Calculated properties

According to PBE0-D3(BJ)//ωB97X-D3(BJ), the gas-phase dissociative ionization e⁻ + MgCl(NMe2) → MgCl + NMe2⁺ + 2 e⁻ (remark: not checked against measurements; a ground state's spin is unsure; the ion is taken intact, though it has a lower isomer) has a thermochemical threshold energy at 0 K of 11.31 eV.
According to ωB97M-V//ωB97X-D3(BJ), the gas-phase ion-pair formation e⁻ + CuCl(C2Me2) → CuCl⁻ + MeC≡CMe⁺ + e⁻ (C2Me2: 2-butyne) (remark: not checked against measurements) has a thermochemical threshold energy at 0 K of 9.63 eV.